Compound & System & Functional & Remark & Result \\
\hline
amorphous indium gallium zinc oxide with an atomic ratio of In:Ga:Zn = 2:3:1 & In atom (bonded to 5 O at 2.05 to 2.41 Å), quenched structure 5, no defects & HSE06 on r2SCAN geometries & such values missed their lab check, which had only other elements; a learned potential made the glass & C_Q(¹¹⁵In) -216 MHz \\
amorphous indium gallium zinc oxide with an atomic ratio of In:Ga:Zn = 3:1:1 & In atom (bonded to 6 O; 2.81 Å from the defect) at interstitial H (charge +1; as a hydroxyl; nearest metals In at 2.6 Å, Ga at 2.7 Å, In at 2.7 Å, In at 2.8 Å and In at 2.8 Å) & HSE06 on r2SCAN geometries & such values missed their lab check, which had only other elements; a learned potential made the glass & C_Q(¹¹⁵In) -200 MHz \\
amorphous In-Ga oxide (In:Ga = 1:1) & In atom (bonded to 5 O; 2.67 Å from the defect) at an O vacancy holding one H (charge -1; as H on metal; the missing O was bonded to 2 In and 2 Ga; nearest metals Ga at 2.3 Å, In at 2.3 Å, Ga at 2.5 Å, In at 2.7 Å and Ga at 2.8 Å) & LAK on r2SCAN geometries & such values missed their lab check, which had only other elements; a learned potential made the glass; it may ionize in a larger cell; metals trap two of the electrons, and in HSE06 such forms are almost never as stable as charge +1 & C_Q(¹¹⁵In) 318 MHz \\
amorphous In-Zn oxide (In:Zn = 5:1) & In atom (bonded to 6 O; 2.80 Å from the defect) at interstitial H (charge -1; as a hydroxyl; nearest metals In at 2.6 Å, In at 2.8 Å, In at 2.8 Å, In at 2.8 Å and In at 2.8 Å) & LAK on r2SCAN geometries & such values missed their lab check, which had only other elements; a learned potential made the glass; it may ionize in a larger cell; metals trap two of the electrons, and in HSE06 such forms are almost never as stable as charge +1; includes a lasting rearrangement of the glass & C_Q(¹¹⁵In) 227 MHz \\
low-density non-crystalline InGaZnO4 (mass density 4.75 g/cm³) & In atom (neighbours O at 2.09, 2.09, 2.25 and 2.34 Å; H at 1.74 Å; nearest metal Zn at 3.03 Å; 1.74 Å from the defect) at two interstitial H from a split H2 (charge 0; as one H on metal and a hydroxyl; the metals nearest to either H are In at 1.7 Å, Zn at 2.4 Å, Zn at 2.4 Å, In at 2.8 Å and Zn at 3.4 Å) & r2SCAN meta-GGA & such values missed their lab check, which had only other elements; a learned potential made the glass; the structure isn't a minimum in HSE06 & C_Q(¹¹⁵In) -368 MHz; asymmetry parameter η of the electric field gradient tensor 0.69 \\
non-crystalline In-Ga oxide of metal composition In:Ga = 2:1 & In atom (bonded to 5 O; 3.47 Å from the defect) at interstitial H (charge -1; as H on metal; nearest metals Ga at 1.6 Å, In at 2.3 Å, In at 2.9 Å, In at 3.5 Å and In at 3.6 Å) & LAK on r2SCAN geometries & such values missed their lab check, which had only other elements; a learned potential made the glass; usually not the lowest form at this charge; includes a lasting rearrangement of the glass & C_Q(¹¹⁵In) 190 MHz \\
amorphous In-Zn oxide (In:Zn = 2:1) & In atom (bonded to 6 O; to 5 O without the defect; 3.62 Å from the defect) at an O vacancy (charge +2; the missing O was bonded to 2 In and 2 Zn; nearest metals Zn at 2.0 Å, In at 2.2 Å, Zn at 2.3 Å, In at 2.4 Å and In at 3.6 Å) & LAK on r2SCAN geometries & such values missed their lab check, which had only other elements; a learned potential made the glass; includes a lasting rearrangement of the glass & C_Q(¹¹⁵In) 192 MHz \\
amorphous indium gallium zinc oxide with an atomic ratio of In:Ga:Zn = 2:1:1 & In atom (neighbours O at 2.06, 2.11, 2.14 and 2.24 Å; H at 1.81 Å; nearest metal Ga at 3.05 Å; 1.81 Å from the defect) at an O vacancy holding one H (charge +1; as H on metal; the missing O was bonded to 3 In; nearest metals In at 1.9 Å, In at 2.1 Å, In at 2.3 Å, In at 3.1 Å and Ga at 3.3 Å) & r2SCAN meta-GGA & such values missed their lab check, which had only other elements; a learned potential made the glass & C_Q(¹¹⁵In) 366 MHz; asymmetry parameter η of the electric field gradient tensor 0.50 \\
amorphous indium gallium zinc oxide with an atomic ratio of In:Ga:Zn = 3:2:1 & In atom (bonded to 6 O; 2.92 Å from the defect) at interstitial H (charge +1; as a hydroxyl; nearest metals Zn at 2.4 Å, Ga at 2.5 Å, Zn at 2.5 Å, In at 2.9 Å and In at 3.1 Å) & LAK on r2SCAN geometries & such values missed their lab check, which had only other elements; a learned potential made the glass & C_Q(¹¹⁵In) 169 MHz \\
non-crystalline In-Ga oxide of metal composition In:Ga = 3:1 & In atom (bonded to 4 O; to 5 O without the defect; 2.33 Å from the defect) at an O vacancy (charge +2; the missing O was bonded to 3 In and 1 Ga; nearest metals Ga at 2.0 Å, In at 2.3 Å, In at 2.7 Å, In at 2.8 Å and In at 3.1 Å) & r2SCAN meta-GGA & such values missed their lab check, which had only other elements; a learned potential made the glass & C_Q(¹¹⁵In) 242 MHz; asymmetry parameter η of the electric field gradient tensor 0.54 \\
non-crystalline In-Ga oxide of metal composition In:Ga = 1:2 & In atom (bonded to 5 O; to 6 O without the defect; 3.81 Å from the defect) at an O vacancy (charge +2; the missing O was bonded to 1 In and 2 Ga; nearest metals Ga at 2.0 Å, Ga at 2.3 Å, In at 2.5 Å, Ga at 2.9 Å and Ga at 3.1 Å) & r2SCAN meta-GGA & such values missed their lab check, which had only other elements; a learned potential made the glass; the sign means little, as η is near 1 & C_Q(¹¹⁵In) -269 MHz; asymmetry parameter η of the electric field gradient tensor 0.98 \\
amorphous In2O3 (a-In2O3) & In atom (bonded to 5 O; 3.65 Å from the defect) at two interstitial H from a split H2 (charge 0; as one H on metal and a hydroxyl; the metals nearest to either H are In at 1.7 Å, In at 2.7 Å, In at 2.8 Å, In at 2.9 Å and In at 3.2 Å) & r2SCAN meta-GGA & such values missed their lab check, which had only other elements; a learned potential made the glass; includes a lasting rearrangement of the glass & C_Q(¹¹⁵In) -96 MHz; asymmetry parameter η of the electric field gradient tensor 0.69 \\
non-crystalline In-Zn oxide of metal composition In:Zn = 1:1 & In atom (bonded to 5 O at 2.02 to 2.20 Å), quenched structure 6, no defects & r2SCAN meta-GGA & such values missed their lab check, which had only other elements; a learned potential made the glass & C_Q(¹¹⁵In) 314 MHz; asymmetry parameter η of the electric field gradient tensor 0.48 \\
amorphous indium gallium zinc oxide with an atomic ratio of In:Ga:Zn = 4:1:1 & In atom (bonded to 5 O; to 4 O without the defect; 2.48 Å from the defect) at an O vacancy holding two H (charge +2; as one H on metal and a hydroxyl; the missing O was bonded to 4 In; nearest metals In at 2.1 Å, In at 2.3 Å, In at 2.5 Å, In at 2.6 Å and Ga at 3.3 Å) & r2SCAN meta-GGA & such values missed their lab check, which had only other elements; a learned potential made the glass & C_Q(¹¹⁵In) 295 MHz; asymmetry parameter η of the electric field gradient tensor 0.50 \\
amorphous indium gallium zinc oxide with an atomic ratio of In:Ga:Zn = 1:1:2 & In atom (bonded to 5 O; 3.88 Å from the defect) at an O vacancy holding two H (charge +2; as one H on metal and a hydroxyl; the missing O was bonded to 1 Ga and 2 Zn; nearest metals Ga at 1.9 Å, Zn at 2.0 Å, Zn at 2.5 Å, Ga at 3.3 Å and Zn at 3.4 Å) & LAK on r2SCAN geometries & such values missed their lab check, which had only other elements; a learned potential made the glass & C_Q(¹¹⁵In) 138 MHz \\
amorphous indium gallium zinc oxide with an atomic ratio of In:Ga:Zn = 1:4:1 & In atom (bonded to 5 O and 1 H; to 6 O without the defect; 2.30 Å from the defect) at an O vacancy holding one H (charge +1; as H on metal; the missing O was bonded to 1 In, 2 Ga and 1 Zn; nearest metals Ga at 1.8 Å, In at 2.3 Å, Ga at 2.8 Å, Zn at 2.9 Å and Zn at 3.2 Å) & HSE06 on r2SCAN geometries & such values missed their lab check, which had only other elements; a learned potential made the glass & C_Q(¹¹⁵In) -339 MHz \\
amorphous indium gallium zinc oxide with an atomic ratio of In:Ga:Zn = 2:1:2 & In atom (bonded to 5 O at 2.08 to 2.27 Å), quenched structure 7, no defects & r2SCAN meta-GGA & such values missed their lab check, which had only other elements; a learned potential made the glass & C_Q(¹¹⁵In) 127 MHz; asymmetry parameter η of the electric field gradient tensor 0.88 \\
non-crystalline In-Zn oxide of metal composition In:Zn = 1:2 & In atom (bonded to 6 O; 3.61 Å from the defect) at an O vacancy with two H 4.1 and 4.2 Å away (charge 0; as two H on metals; the missing O was bonded to 4 In; the metals nearest to the vacant site are In at 2.3 Å, In at 2.6 Å, In at 2.6 Å, In at 2.8 Å and Zn at 3.0 Å) & LAK on r2SCAN geometries & such values missed their lab check, which had only other elements; a learned potential made the glass & C_Q(¹¹⁵In) -222 MHz \\
amorphous In-Ga-Zn oxide (In:Ga:Zn = 3:1:2) & In atom (bonded to 5 O and 1 H; to 6 O without the defect; 1.97 Å from the defect) at an O vacancy holding one H (charge +1; as H on metal; the missing O was bonded to 3 In and 1 Ga; nearest metals Ga at 1.9 Å, In at 2.2 Å, In at 2.3 Å, In at 2.7 Å and Zn at 3.0 Å) & HSE06 on r2SCAN geometries & such values missed their lab check, which had only other elements; a learned potential made the glass & C_Q(¹¹⁵In) 230 MHz \\
amorphous indium gallium zinc oxide with an atomic ratio of In:Ga:Zn = 10:1:1 & In atom (with a share of the trapped electrons; neighbours O at 2.05, 2.23, 2.28, 2.41 and 2.53 Å; nearest metal In at 2.75 Å; 2.81 Å from the defect) at an O vacancy holding one H (charge -1; as H on metal; the missing O was bonded to 4 In; nearest metals In at 2.0 Å, In at 2.4 Å, Zn at 2.6 Å, In at 2.8 Å and In at 2.8 Å) & r2SCAN meta-GGA & such values missed their lab check, which had only other elements; a learned potential made the glass; it may ionize in a larger cell; metals trap two of the electrons, and in HSE06 such forms are almost never as stable as charge +1; includes a lasting rearrangement of the glass & C_Q(¹¹⁵In) -423 MHz; asymmetry parameter η of the electric field gradient tensor 0.22 \\